{"formula": "Mg_In point defect close to the interface of amorphous HfO2 on amorphous In3GaZn2O8", "case": "1.1 Å into the amorphous In3GaZn2O8 from interface 2, at a site bonded to 6 O, Fermi level at the VBM of amorphous In3GaZn2O8, against hcp Mg and tetragonal In", "xc": "r2SCAN meta-GGA", "remark": "one site in one model; not converged with the cell's size; not checked against measurements", "E^f (q = +1) [eV]": -1.11, "E^f (q = 0) [eV]": -0.49}
{"formula": "interstitial-type O defect near the boundary of non-crystalline La2O3 on non-crystalline SiO2", "case": "in a-La2O3 3.2 Å from interface 1, nearest neighbours 4 La + 1 O when q = +2, 4 La when q = -2, E_F set at the a-La2O3 valence-band edge, reference O2 molecules", "xc": "HISS", "remark": "one site in one model; includes a wider rearrangement of the stack; its depth differs with its charge; not checked against measurements", "E^f (q = -1) [eV]": 2.52}